Simulation summary

1. AgAu3 [Pmm2, #25]: DFT-PBEsol volume 16.9 Å³ per atom